Simulation summary

Crystal	Case	Theory	ECN of Sc	Mean bond length at Sc sites [Å]	ECN of Zr	Mean bond length at Zr sites [Å]	ECN of O	Mean bond length at O sites [Å]
monoclinic P21/c ZrO2 with 12.5% cation-site Sc doping and 3.12% of O sites vacant for charge compensation	polar-phase (001) in-plane lattice, ε_∥ = -2%, this phase in its lowest-energy epitaxial orientation, single quasirandom Zr28Sc4O62 supercell	r2SCAN+rVV10	6.1	2.102	6.5	2.114	3.4	2.113